Calculated properties

reaction of the HF2⁻ anion with VO(OH)2–OVO(OH)2 (model compound for V2O5) that cleaves the V–O linkage in water, plus 3 explicit H2O, etchant conc. 1 M, route beginning with attachment of the incoming group to the metal / ωB97M-V/SMD//B3LYP-D4 (remark: this method missed its lab check; includes the metal's uptake of water; the metal may hold too few waters; forms with a further bridge, which can be much lower, were left out) / electronic energy change on forming the reactant complex from the isolated reactants: -64.7 kJ mol⁻¹ / ΔE_el(separated reactants → TS1, V–F formation + H transfer): -35.6 kJ mol⁻¹ / electronic energy of the 1st intermediate (target bond intact, non-water ligand added to the metal) minus the sum of the electronic energies of the isolated reactants: -83.5 kJ mol⁻¹ / electronic energy of the second transition state relative to the separated reactants (V-F forms and H transfer): -66.7 kJ/mol / electronic energy, with respect to the isolated reactants, of the second intermediate with the bond unbroken and a new group other than H2O bound to the metal centre: -77.5 kJ mol⁻¹ / electronic energy of TS3 (V-O bond cleavage) relative to the separated reactants: -67.4 kJ mol⁻¹